Calculated properties

## zinc-blende CdS (F-43m), Fe at an interstitial site (Fe_i), in the growth that favours it most
r2SCAN with HSE06 band edges results
remark: further charges may be stable
ΔEf(q = +3) with the Fermi energy at the VBM: -1.48 eV
ΔEf(q = +2) with the Fermi energy at the VBM: -1.13 eV
ΔEf(q = +1) with the Fermi energy at the VBM: 0.36 eV

## brannerite-type V2ZnO6 (C2/m), native Zn interstitial (Zn_i), in the growth that favours it most
r2SCAN with HSE06 band edges results
remark: further charges may be stable
ΔHf (EF = E_VBM + Eg/2): 0.72 eV